Simulation summary

Task: estimate the HSE06+SOC result for the junction between Al0.125Ga0.875As and Al0.0625Ga0.9375As, strained to GaAs (001).
Answer: ΔEc (Al0.0625Ga0.9375As relative to Al0.125Ga0.875As) -0.0297 eV, ΔEv (Al0.125Ga0.875As relative to Al0.0625Ga0.9375As) -0.0359 eV, calculated energy gap of Al0.125Ga0.875As 1.44 eV and calculated energy gap of Al0.0625Ga0.9375As 1.37 eV

Q: What does r²SCAN give for the (101) surface of Ca3MgHf2Zr2O12 [P42/n]?
A: The γ_surf is 1.5 J m⁻².